DFT results

According to anisotropic Eliashberg theory in r2SCAN, Zr2MoIn [P4/mmm] has an anisotropic Eliashberg T_c (r2SCAN) of 1.8 K.
According to anisotropic Eliashberg theory in r2SCAN, TaGe [No. 198] has an anisotropic Eliashberg T_c (r2SCAN) of 0.0 K.
At the anisotropic Eliashberg theory in r2SCAN level, BaNb4O6 [No. 123] shows an anisotropic Eliashberg T_c (r2SCAN) of 0.0 K.
At the anisotropic Eliashberg theory in r2SCAN level, VW3 [No. 225] shows an anisotropic Eliashberg T_c (r2SCAN) of 0.0 K.